First-principles data

We ran harmonic transition-state theory on r2SCAN+rVV10//rev-vdW-DF2 on the dissociation of adsorbed CH₃C(C)NCCHN into adsorbed CH₃C(C)NC and HCN on mixed Al/Co-terminated CoAl(110) precovered with 14.3 aluminum atoms per nm² (0.91 nm² of surface per periodic cell) (remark: the same calculation in rev-vdW-DF2 missed its lab check on clean surfaces' barriers; the barrier may be too high, as the path starts above the reactants' lowest state; the surface itself rearranges; the barrier may be too low, as DFT didn't follow the whole path; the slab's lower magnetic state isn't used) and found that its log10 of the backward rate constant in s⁻¹ (300 °C, per site at unit coverages) is 6.8.
When the gas-phase ligand exchange Ir(Me-amd)(CO)2 + AlCl3 → IrCl(CO)2 + Al(Me-amd)Cl2 (Me-amd: N,N'-dimethylacetamidinate) is calculated with ωB97X-D3(BJ), the Ir-N distance (reacting bond in the first reactant) is 2.08 Å, the Ir-N Mayer bond order (reacting bond in the first reactant) is 1.02, the Hirshfeld charge on the Ir in the first reactant is 0.06 e, the Al-Cl distance (reacting bond in the second reactant) is 2.07 Å, the Al-Cl Mayer bond order (reacting bond in the second reactant) is 1.27 and the Hirshfeld charge on the Al in the second reactant is 0.54 e.
We ran PBEsol on r2SCAN geometries on La on the Au site in AuAl₂ (space group #225) (remark: not checked against measurements) and found that its solution energy (against bulk La and bulk Au) is 3.56 eV.
When the Si-Si pair (Si_{N}–Si_{N}) in beta-Si₃N₄ (charge +1, spin 1/2, on the N site with 3 Si at a mean 1.73 Å and the N site with 3 Si at a mean 1.73 Å, about C3 symmetry, nucleus: N with 3 Si at 1.71 to 1.72 Å, 3.14 Å from the atom with the most spin, mean of 3 alike) is calculated with PBEsol on HSE06 geometries (remark: this charge is never the stable one), the isotropic ¹⁴N hyperfine coupling a is -0.45 MHz, the axial ¹⁴N hyperfine coupling b (A∥ = a + 2b) is 0.33 MHz, the quadrupole coupling eQVzz/h of ¹⁴N is -1.74 MHz and the net spin on the atom (in its Voronoi cell) is 0.004 electrons.